r2SCAN+rVV10 run on In3Te4 (space group R-3m) finished: atomic volume = 31.0 Å^3/atom